Relaxed structures from a DFT study of the aqueous cleavage of the Si-N bond of SiF3-NHSi(NH2)3 (a cluster model of silicon nitride) by HF2⁻; 3 further explicit waters

They can include metastable forms and fragments. Learned potentials proposed many of the starting structures.

The reactants' complex (5 F, 14 H, 4 N, 3 O and 2 Si atoms, charge -1, singlet), relaxed in B3LYP-D4 in a continuum of water:
28
pbc="F F F"
N 0.597 -0.111 -2.892
Si -0.175 -0.193 -1.392
N -0.288 1.443 -0.59
N -1.774 -0.704 -1.543
N 0.776 -1.085 -0.267
Si 0.387 -2.509 0.492
F -0.848 -2.463 1.504
F -0.005 -3.683 -0.517
F 1.61 -3.052 1.358
F -1.276 1.076 1.807
F 2.789 0.172 0.993
O 0.968 0.197 2.95
O 2.379 2.392 -0.191
O -3.33 -0.313 1.059
H 1.601 -0.251 -2.978
H 0.217 0.422 -3.671
H -0.859 2.105 -1.127
H -0.718 1.355 0.386
H -2.061 -1.361 -2.264
H -2.447 -0.625 -0.776
H 1.613 -0.6 0.154
H 2.445 3.109 0.456
H 1.653 0.209 2.239
H 0.137 0.511 2.517
H 2.606 1.551 0.316
H 0.653 1.883 -0.463
H -4.088 0.288 1.056
H -2.562 0.237 1.385

The products' complex (5 F, 14 H, 4 N, 3 O and 2 Si atoms, charge -1, singlet), relaxed in B3LYP-D4 in a continuum of water:
28
pbc="F F F"
N 1.431 -0.127 0.613
Si 1.464 -0.677 -1.148
N 0.172 0.256 -1.775
N 1.473 -2.37 -1.007
N 2.878 -0.204 -1.943
Si -2.251 -1.004 1.163
F -3.511 -0.071 1.846
F -2.306 -0.047 -0.262
F -1.002 -1.955 0.45
F -3.407 -2.075 0.507
F -2.156 -1.943 2.591
O -1.02 0.115 1.802
O -1.209 2.748 1.392
O 0.5 2.967 -0.814
H 1.804 0.825 0.707
H 0.462 -0.098 1.052
H 3.752 -0.715 -1.851
H -0.748 0.135 -1.335
H 1.768 -2.931 -1.804
H 0.691 -2.802 -0.517
H 3.019 0.743 -2.284
H -1.199 1.761 1.546
H 2.01 -0.728 1.211
H -0.87 -0.034 2.746
H -2.124 2.957 1.153
H 0.068 0.274 -2.789
H 0.419 2.068 -1.21
H -0.108 2.933 -0.039

An intermediate (5 F, 14 H, 4 N, 3 O and 2 Si atoms, charge -1, singlet), relaxed in B3LYP-D4 in a continuum of water:
28
pbc="F F F"
N -1.317 -0.95 -0.005
Si -0.198 -0.641 -1.435
N -0.902 0.611 -2.361
N -0.253 -2.117 -2.268
N 1.224 -0.029 -0.716
Si 2.245 -0.768 0.457
F 3.131 0.677 0.652
F 1.981 -0.775 2.086
F 3.607 -1.574 0.052
F 1.332 -2.209 0.35
F -1.257 1.212 1.575
O -0.48 -0.393 3.528
O 1.01 2.625 1.534
O -2.492 2.32 -0.515
H -1.005 -1.756 0.549
H -2.285 -1.143 -0.287
H -0.318 1.398 -2.644
H -1.546 0.366 -3.112
H -0.001 -2.139 -3.255
H 0.015 -2.983 -1.805
H 1.455 0.935 -0.953
H -1.33 -0.114 0.645
H -0.813 0.235 2.839
H 0.387 -0.661 3.18
H 1.736 2.038 1.265
H 0.197 2.061 1.524
H -2.041 1.783 -1.201
H -2.083 1.99 0.321

An intermediate (5 F, 14 H, 4 N, 3 O and 2 Si atoms, charge -1, singlet), relaxed in B3LYP-D4 in a continuum of water:
28
pbc="F F F"
N -0.607 0.655 -2.531
Si -0.951 0.127 -0.955
N -1.451 1.514 -0.069
N -1.901 -1.293 -1.129
N 0.5 -0.395 -0.012
Si 0.392 -1.022 1.859
F 0.769 -2.59 1.288
F 0.033 0.57 2.311
F -1.26 -1.339 1.641
F 2.065 -0.674 1.969
F 0.351 -1.559 3.451
O -0.12 -3.586 -1.201
O 0.846 3.196 0.048
O 2.964 1.94 1.412
H -0.444 -0.003 -3.29
H -0.15 1.547 -2.704
H -2.253 2.033 -0.424
H -1.521 1.41 0.944
H -2.282 -1.687 -0.27
H -2.616 -1.282 -1.857
H 0.983 -1.132 -0.537
H 1.107 3.387 -0.866
H -0.752 -2.839 -1.326
H 0.254 -3.401 -0.319
H 2.2 2.337 0.936
H 0.019 2.652 -0.033
H 1.162 0.388 -0.007
H 2.663 1.048 1.669

An intermediate (5 F, 14 H, 4 N, 3 O and 2 Si atoms, charge -1, singlet), relaxed in B3LYP-D4 in a continuum of water:
28
pbc="F F F"
N 0.011 0.59 -2.339
Si -0.559 -0.041 -0.872
N -1.271 1.331 0.162
N -1.862 -1.092 -1.261
N 0.698 -0.581 0.122
Si 0.455 -1.186 1.858
F 0.581 -2.839 1.336
F 0.277 0.431 2.429
F -1.262 -1.237 1.611
F 2.139 -1.145 2.134
F 0.215 -1.755 3.454
O -0.599 -3.695 -0.987
O 0.589 3.506 0.059
O 2.486 1.565 0.289
H -0.605 0.775 -3.127
H 0.859 1.149 -2.383
H -2.226 1.589 -0.11
H -1.284 1.06 1.155
H -2.524 -1.315 -0.519
H -2.358 -0.938 -2.138
H 1.355 -1.177 -0.384
H 0.672 3.906 -0.819
H -1.064 -2.855 -1.211
H -0.146 -3.468 -0.148
H 1.354 2.879 0.131
H -0.68 2.192 0.1
H 1.857 0.784 0.291
H 2.891 1.564 1.168

An intermediate (5 F, 14 H, 4 N, 3 O and 2 Si atoms, charge -1, singlet), relaxed in B3LYP-D4 in a continuum of water:
28
pbc="F F F"
N 1.498 -0.572 0.008
Si 0.161 -1.147 1.143
N -0.55 -2.382 0.218
N 0.827 -1.811 2.552
N -0.722 0.246 1.609
Si -1.755 1.319 0.747
F -3.256 0.838 0.284
F -2.411 1.955 2.177
F -1.277 2.833 0.325
F 0.556 1.951 -2.202
F -1.666 -1.128 -2.196
O -1.152 0.774 -0.852
O 2.051 2.24 -0.092
O 0.904 -0.626 -2.841
H 2.358 -1.111 0.164
H 1.745 0.435 0.133
H -0.916 -2.153 -0.712
H -1.184 -3.018 0.699
H 1.096 -1.237 3.348
H 1.329 -2.695 2.536
H -1.462 -0.079 -1.432
H -0.824 0.325 2.622
H -0.46 1.317 -1.385
H 1.272 -0.681 -1.007
H 1.497 2.227 -0.922
H 1.523 2.737 0.551
H 0.852 0.356 -2.749
H -0.033 -0.914 -2.729

An intermediate (5 F, 14 H, 4 N, 3 O and 2 Si atoms, charge -1, singlet), relaxed in B3LYP-D4 in a continuum of water:
28
pbc="F F F"
N -1.374 -1.883 -0.941
Si -1.007 -0.729 0.28
N -0.512 0.736 -0.723
N -2.452 -0.389 1.097
N 0.241 -0.974 1.409
Si 1.88 -1.445 1.1
F 2.27 -3.043 1.007
F 1.539 -1.451 -0.588
F 2.244 -1.461 2.772
F 1.472 3.661 0.495
F -0.704 3.023 0.779
O 3.138 -0.375 0.787
O -2.534 -0.182 -2.917
O 2.317 1.561 -1.037
H -1.955 -2.67 -0.648
H -0.582 -2.238 -1.477
H -0.679 1.615 -0.179
H -1.064 0.801 -1.591
H -3.333 -0.301 0.595
H -2.463 0.146 1.963
H 0.493 0.774 -0.984
H -2.261 -0.883 -2.273
H 0.403 3.365 0.648
H 3.612 -0.082 1.579
H -3.436 0.056 -2.654
H -0.021 -0.888 2.39
H 2.687 0.911 -0.398
H 2.084 2.344 -0.492

An intermediate (5 F, 14 H, 4 N, 3 O and 2 Si atoms, charge -1, singlet), relaxed in B3LYP-D4 in a continuum of water:
28
pbc="F F F"
N 0.978 -1.918 0.219
Si -0.255 -0.929 0.892
N 0.216 0.456 1.791
N -1.301 -1.815 1.887
N -1.027 -0.151 -0.552
Si -2.751 0.797 -0.357
F -3.456 -0.676 -0.284
F -4.244 1.551 -0.302
F -2.5 1.348 -1.875
F 2.169 2.152 0.226
F 0.675 1.955 -1.494
O -2.226 1.607 0.97
O 3.313 -0.319 -0.318
O 2.137 0.095 -2.895
H 1.365 -2.652 0.813
H 0.844 -2.285 -0.724
H 2.54 -0.886 -0.08
H 0.358 0.342 2.794
H -1.577 -2.762 1.637
H -2.012 -1.36 2.456
H 0.938 1.073 1.406
H 3.027 0.581 -0.056
H -1.153 -0.837 -1.306
H -1.344 1.361 1.352
H 1.545 0.784 -2.528
H -0.372 0.554 -0.946
H 1.44 2.087 -0.616
H 2.673 -0.153 -2.111

An intermediate (5 F, 14 H, 4 N, 3 O and 2 Si atoms, charge -1, singlet), relaxed in B3LYP-D4 in a continuum of water:
28
pbc="F F F"
N 0.982 -1.009 -1.153
Si 0.605 -1.424 0.576
N -0.245 -2.874 0.422
N 1.917 -1.592 1.604
N -0.284 0.022 1.094
Si 0.582 1.86 1.216
F 1.762 1.342 0.094
F 1.51 1.175 2.477
F 1.348 3.35 1.444
F -0.65 2.238 2.332
F -1.171 -0.8 -2.567
O -0.388 2.403 -0.116
O -0.459 1.785 -2.779
O -2.733 -0.101 -0.608
H 1.616 -1.691 -1.586
H 1.442 -0.088 -1.19
H -0.893 -3.047 -0.344
H -0.465 -3.442 1.237
H 2.51 -2.416 1.623
H 2.311 -0.783 2.08
H -1.141 0.121 0.519
H -0.635 -0.144 2.044
H -1.226 2.79 0.171
H 0.098 -0.954 -1.774
H -0.409 2.012 -1.819
H -0.746 0.843 -2.782
H -2.197 -0.37 -1.406
H -3.041 0.794 -0.808
